Simulation summary

Crystal; Space group; Functional; Remark; Highest phonon wavenumber at q = 0 (without LO–TO splitting) [cm⁻¹]
In2SiF6; Fm-3m; PBE0; without LO-TO splitting; 717